HgBr2 (P-3m1), ultrathin sheet, 3 layers by rev-vdW-DF2 → IP 7.1 eV